Computed values

## TaNbN [P4/nmm, No. 129]
GGA-PBEsol results
lowest optical phonon at the zone centre (negative if imaginary): 100.0 cm⁻¹

## Si₆C₅ [C2/m, No. 12]
MACE-MPA-0 (machine-learned potential) results
lowest optical phonon at the zone centre (negative if imaginary): 131.0 cm⁻¹

## NaMgAlO₃ [C2/c, No. 15]
MACE-MPA-0 (machine-learned potential) results
lowest optical phonon at the zone centre (negative if imaginary): -136.2 cm⁻¹

## ordered In₀.₅Ga₀.₅Se₀.₅Te₀.₅ [P6̄m2, No. 187], +3.6% uniaxial deformation along [112̄0], cell otherwise fixed
PBE+D3(BJ) results
lowest optical phonon at the zone centre (negative if imaginary): 15.09 cm⁻¹

## 1T-PtSe₂
rev-vdW-DF2 results
lowest optical phonon at the zone centre (negative if imaginary): 160.7 cm⁻¹

## Cd₅ZnS₃Se₃ [P3m1, No. 156]
Stillinger-Weber (force field) results
lowest optical phonon at the zone centre (negative if imaginary): 38.00 cm⁻¹

## rock-salt ZnO [Fm-3m], +1% biaxial strain in the (001) plane
rigid-ion Morse (force field) results
lowest optical phonon at the zone centre (negative if imaginary): 292.5 cm⁻¹

## AlP, 2D form
r²SCAN results
lowest optical phonon at the zone centre (negative if imaginary): 92.81 cm⁻¹